## TiSnTe4 (I-4)
PET-OMAD-S (machine-learned potential) results
lowest optical phonon at the zone centre (negative if imaginary): 33.43 cm⁻¹

## VN2F4 (P-1)
DFT-PBEsol results
remark: doubtful
hole mass (harmonic mean over directions): 6.790 m_e